compound; case; functional; remark; result
reaction Ta((CH3)3CNH)(NH2)* → Ta((CH3)3CN)(NH2)* + H* on N-terminated ε-TaN(10-11); -; harmonic transition-state theory on RPBE//rev-vdW-DF2; the barrier may be too low, as DFT didn't follow the whole path; "log10 of the forward rate constant in s⁻¹ (200 °C) 9.1; log10 of the forward rate constant in s⁻¹ (300 °C) 10.0; log10 of the forward rate constant in s⁻¹ (400 °C) 10.6; log10 of the backward rate constant in s⁻¹ (300 °C, per site at unit coverages) -0.7"
cyclo[CH(O)CH₂CH₂CHCHCH]* + * → cyclo[CCHCH(O)CH₂CH₂CH]* + H* over Ru(0001); -; harmonic transition-state theory on rev-vdW-DF2; this method missed its lab check on barriers; "log10 of the forward rate constant in s⁻¹ (200 °C) 8.7; log10 of the forward rate constant in s⁻¹ (300 °C) 9.5; log10 of the forward rate constant in s⁻¹ (400 °C) 10.1; log10 of the backward rate constant in s⁻¹ (300 °C, per site at unit coverages) 8.8"
the reaction C2H5* + O* → C2H4* + OH* on Mo(110); -; harmonic transition-state theory on optB88-vdW//rev-vdW-DF2; the same calculation in rev-vdW-DF2 missed its lab check on barriers; "log10 of the forward rate constant in s⁻¹ (200 °C, per site at unit coverages) 0.4; log10 of the forward rate constant in s⁻¹ (300 °C, per site at unit coverages) 2.6; log10 of the forward rate constant in s⁻¹ (400 °C, per site at unit coverages) 4.2; log10 of the backward rate constant in s⁻¹ (300 °C, per site at unit coverages) 7.8"
Mo(OH)* → Mo* + OH* step on silicon-terminated Mo₃Si(110); -; harmonic transition-state theory on optB88-vdW//rev-vdW-DF2; the same calculation in rev-vdW-DF2 missed its lab check on barriers; "log10 of the forward rate constant in s⁻¹ (200 °C) 4.2; log10 of the forward rate constant in s⁻¹ (300 °C) 5.5; log10 of the forward rate constant in s⁻¹ (400 °C) 6.4; log10 of the backward rate constant in s⁻¹ (300 °C, per site at unit coverages) 10.7"
the reaction CH3Cl* → CH3* + Cl* on Mo/N-terminated β-Mo2N(001); -; harmonic transition-state theory on rev-vdW-DF2; this method missed its lab check on barriers; "log10 of the forward rate constant in s⁻¹ (200 °C) 9.8; log10 of the forward rate constant in s⁻¹ (300 °C) 10.5; log10 of the forward rate constant in s⁻¹ (400 °C) 11.1; log10 of the backward rate constant in s⁻¹ (300 °C, per site at unit coverages) -5.6; log10 of the reaction probability per collision from the gas (300 °C) 0.0"
reaction (Cp)* → cyclo[CCHCHCHCH]* + H* on Si-terminated MnP-type RhSi(011) (axes b < a < c); -; harmonic transition-state theory on r2SCAN+rVV10//rev-vdW-DF2; "the same calculation in rev-vdW-DF2 missed its lab check on barriers; the barrier may be too low, as DFT didn't follow the whole path"; "log10 of the forward rate constant in s⁻¹ (200 °C) 0.2; log10 of the forward rate constant in s⁻¹ (300 °C) 2.4; log10 of the forward rate constant in s⁻¹ (400 °C) 3.9; log10 of the backward rate constant in s⁻¹ (300 °C, per site at unit coverages) 3.7"
the reaction Rh(acac)* → Rh* + acac* on Rh(211); acac: acetylacetonate; harmonic transition-state theory on RPBE//rev-vdW-DF2; -; "log10 of the forward rate constant in s⁻¹ (200 °C) 6.6; log10 of the forward rate constant in s⁻¹ (300 °C) 7.7; log10 of the forward rate constant in s⁻¹ (400 °C) 8.5; log10 of the backward rate constant in s⁻¹ (300 °C, per site at unit coverages) 6.8"
bond scission of adsorbed Al(CH₃)ClF that gives AlClF* and CH₃* on the Al-terminated (100) surface of RuAl; -; harmonic transition-state theory on r2SCAN+rVV10//rev-vdW-DF2; "the same calculation in rev-vdW-DF2 missed its lab check on barriers; no saddle, as the path falls straight to the products"; "log10 of the forward rate constant in s⁻¹ (200 °C) -2.7; log10 of the forward rate constant in s⁻¹ (300 °C) 0.0; log10 of the forward rate constant in s⁻¹ (400 °C) 2.0; log10 of the backward rate constant in s⁻¹ (300 °C, per site at unit coverages) 8.8; log10 of the reaction probability per collision from the gas (300 °C) 0.0"